Calculated properties

r2SCAN meta-GGA predicts that Dy2Pt7In16 in Cmmm has a σ_abs/V for a small spherical nanoparticle in water at λ = 400–700 nm of 15 μm²/μm³ and a σ_abs/V for a small spherical nanoparticle in water at λ = 700–1350 nm of 5.7 μm²/μm³.
r2SCAN meta-GGA gives ScCuAu₄Zn₂ in #166 a σ_abs/V for a small spherical nanoparticle in water at λ = 400–700 nm of 18 μm²/μm³ and a σ_abs/V for a small spherical nanoparticle in water at λ = 700–1350 nm of 3.3 μm²/μm³.
r2SCAN meta-GGA gives Sc₆IrGa₅ in #65 a σ_abs/V for a small spherical nanoparticle in water at λ = 400–700 nm of 14 μm²/μm³ and a σ_abs/V for a small spherical nanoparticle in water at λ = 700–1350 nm of 3.7 μm²/μm³.
r2SCAN meta-GGA gives TiAuGa₂ in #123 a σ_abs/V for a small spherical nanoparticle in water at λ = 400–700 nm of 12 μm²/μm³ and a σ_abs/V for a small spherical nanoparticle in water at λ = 700–1350 nm of 5.7 μm²/μm³.